- monoclinic Al2AsIn2PSb2 (Cm, monoclinic), uniaxial strain ∥ [100]: -1.5%: DFT-PBEsol mean atomic volume 27.5 Å^3/atom
- trigonal K6O2Te (P-31m, trigonal): DFT (LDA) effective mass of electrons 0.33 m_0
- Ba3Sr3Te2Se4 (C2): DFT-PBEsol orientationally averaged effective hole mass (harmonic average) 0.415 m_0, Hill-averaged shear modulus G_H 22.88 GPa, VRH Young's modulus 57.35 GPa, ν_H 0.254, longitudinal sound velocity v_l (polycrystalline) 3.735 km/s
- tetragonal Pd5Rh (P4/mmm, tetragonal): DFT-HSE06 mean atomic volume 14.7 Å^3/atom
- TaSnSe2 (P-6m2), -0.75% uniaxial strain along [1-100]: rev-vdW-DF2 density of states within about 0.2 eV of the Fermi energy 0.436 states/eV per atom, mean carrier speed at the Fermi energy 5.062 10⁵ m/s, elastic strain energy 0.448 meV per atom, uniaxial stress σ (positive in tension) -0.851 GPa
- tetragonal CaRhSi (P4/nmm, tetragonal): DFT-HSE06 lowest optical-branch frequency at the BZ center (negative for an imaginary mode) 163.3 cm^-1
- monoclinic HgSSnTe (C2/m, monoclinic): DFT-r2SCAN density of states within about 0.2 eV of the Fermi energy 0.302 states/eV per atom
- hexagonal CaMg3 (P63/mmc, hexagonal), lattice fixed to that of Mg3Y: SCAN+rVV10 calculated energy gap 0.00 eV